Calculated properties

[r2SCAN+rVV10 on r2SCAN geometries] tantalum mononitride (space group P-6m2, no. 187), cleavage through a sheet of Ru on Ta sites in the (10-10) plane, WC-type structure, 2.95 Ru per nm² or 1 per 4 primitive cells of the plane, neutral cell, cut between atomic planes 1.70 Å apart, with N outermost on one side and Ta on the other (remark: not checked against measurements; r2SCAN probably overstates the clean faces' magnetism): change in the rigid work of separation per Ru atom (from the pure crystal's) = -2.85 eV, peak traction (in rigid separation, estimated at r2SCAN's peak opening) = 53.2 GPa, relative change in the peak traction (from the pure crystal's, estimated at r2SCAN's peak opening) = -18.1 %